Computed values

Crystal & Symmetry & System & Theory & Result \\
\hline
Co3Pt4Ni & I4/mmm & neutral Co vacancy (next to 4 Ni and 8 Pt), 32-atom cell, from the pure elements & r2SCAN meta-GGA & formation energy 1.08 eV \\
Ba2Bi2S5 & C2/m, No. 12 & (100) facet, film thickness 11.8 Å & HSE06 hybrid DFT & calculated band-gap energy 1.85 eV \\